Calculated properties

rev-vdW-DF2//r²SCAN+rVV10 predicts that the reaction Zr-O-H* + ZrCl4 → Zr-O-ZrCl3* + HCl (next cycle's ligand exchange; following O-H* + ZrCl4 → O-ZrCl3* + HCl and then O-ZrCl3* + H2O → O-ZrCl2(OH)* + HCl and then O-ZrCl2(OH)* + H2O → O-ZrCl(OH)2* + HCl and then O-ZrCl(OH)2* + H2O → O-Zr(OH)3* + HCl; the grafted Zr is bonded to one O and one OH of the surface) on α-cristobalite SiO2(101) with a single-silanol density of 4.9 nm⁻² (1.63 nm² supercell) (remark: not checked against measurements) has a pre-reaction adsorption energy (negative = energetically favorable) of -1.67 eV, a reaction energy after byproduct desorption, relative to the separated reactants of -0.37 eV, a reaction energy from separated reactants to separated products at the most favorable site found of -0.62 eV, a reaction energy ΔE from non-interacting reactants to adsorbed products, desorption not included of -0.68 eV and a desorption energy of the gas-phase product of 0.31 eV.